Computed values

DFT (r2SCAN) predicts that CoZn in Pmma, orthorhombic has an enthalpy of formation of 0.03 eV/atom.

DFT (r2SCAN) predicts that Be4Ge5As6Po in F-43m, cubic has a crystal density of 5.29 g/cm^3, an energy relative to competing phases of 26 meV per atom and an atomization energy per atom of 3.55 eV/atom.

r²SCAN+rVV10 gives Bi2Mg8Te5 in I-4m2 a bulk modulus K of 38 GPa.

DFT (r2SCAN) gives ZrTiCr2Mn2 in Imm2 an enthalpy of formation of 0.00 eV/atom.

r²SCAN+rVV10 gives YRuGaSb3 in I4/mmm a crystal density of 7.56 g/cm^3, an energy relative to competing phases of 42 meV per atom, an atomization energy per atom of 4.37 eV/atom and a DOS at the Fermi level of 0.26 per eV per atom.

DFT (r2SCAN) gives the (001) surface of HfHO in P-4m2 a surface energy σ of 1.54 J/m^2.

r²SCAN+rVV10 gives MgBeTe2 in P3 a net magnetization of 0.00 Bohr magnetons per atom.

r²SCAN+rVV10 predicts that TlAcTe2 in Fm-3m has a crystal density of 8.58 g/cm^3, an energy relative to competing phases of 86 meV per atom and an atomization energy per atom of 4.04 eV/atom.